We ran TASK on r2SCAN geometries on the F-43m phase of InAs with Zn-for-In substitution at 6.25% of the In positions (doping level 1.1×10²¹ cm⁻³) (ordered neutral dopants, r2SCAN+rVV10 lattice parameters of the pristine host, spin-orbit coupling neglected) (remark: the same calculation in HSE06 missed its lab check) and found that its computed doping-induced band gap change between the host-like band edges is 0.007 eV.
When Be-doped GaN (P63mc, 2.78% of Ga sites substituted, 1.2×10²¹ cm⁻³) (periodic neutral impurities, r2SCAN lattice of the undoped host, spin-orbit coupling neglected) is calculated with HSE06 on r2SCAN geometries (remark: this method missed its lab check), the computed doping-induced band gap change between the host-like band edges is -0.067 eV.
When As-substituted 4H-SiC (P63mc, 2.78% of C atoms replaced, dopant density 1.3×10²¹ cm⁻³) (periodic neutral impurity centers of 3m symmetry, hexagonal site with a first shell of 4 Si, pristine r2SCAN lattice vectors, non-SOC calculation) is calculated with HSE06 on r2SCAN geometries (remark: this method missed its lab check; another form is close in energy, and other methods may prefer it), the computed doping-induced band gap change between the host-like band edges is -0.284 eV.
We ran HSE06 on r2SCAN+rVV10 geometries on Nb-substituted 2H-MoTe$_{2}$ (P63/mmc, 12.5% of the Mo sublattice, 1.6×10²¹ dopants/cm³) (non-SOC calculation, bulk layered phase, ordered array of charge-neutral dopants, undoped lattice constants from r2SCAN+rVV10) (remark: this method missed its lab check) and found that its computed doping-induced band gap change between the host-like band edges is -0.091 eV.